Simulation summary

Within r2SCAN, Mg2MoN3 [C2/c] is found to have a mean Mo-site bond distance (CN = 5) of 2.022 Å.